Calculated properties

Task: estimate the DFT-LDA result for the (010) surface of Ti3Cu2Al [Pmmn] (16.7 Å film).
Answer: γ<sub>surf</sub> 2.32 J m-2

Q: What does SevenNet-0+D3(BJ) (machine-learned potential) give for tetragonal zirconium oxide sulfide (100) (9.0 Å film)?
A: The γ<sub>surf</sub> is 1.38 J m-2.

Q: What does MACE-MPA-0 (machine-learned potential) give for Pt<sub>2</sub>CoRh (010) [C2/m] (5.4 Å film)?
A: The γ<sub>surf</sub> is 2.10 J m-2.

Q: What does DFT-LDA give for the (10-10) surface of wurtzite CdTe [P63mc] (7.9 Å film)?
A: The γ<sub>surf</sub> is 0.31 J m-2.

Task: estimate the optB86b-vdW result for the (100) facet of low cristobalite (silicon dioxide) (12.7 Å film) (remark: doubtful: it includes the strain energy of another functional's geometry).
Answer: γ<sub>surf</sub> 2.10 J m-2
When SiO2 (phase not stated) is measured, the mean surface energy is 0.307 J/m² (silica).

Task: estimate the GGA-PBEsol result for Ga<sub>3</sub>As<sub>2</sub>Sb (100) [I-4m2] (6.2 Å film).
Answer: γ<sub>surf</sub> 0.66 J m-2

Q: What does RPBE give for beta-tin(IV) nitride (0001) [P6<sub>3</sub>/m] (6.9 Å film) (remark: doubtful: it includes the strain energy of another functional's geometry)?
A: The γ<sub>surf</sub> is 1.09 J m-2.

Q: What does PBE+D3 give for wurtzite aluminium nitride (10-10) [P6<sub>3</sub>mc] (16.2 Å film) (remark: doubtful: it includes the strain energy of another functional's geometry)?
A: The γ<sub>surf</sub> is 2.71 J m-2.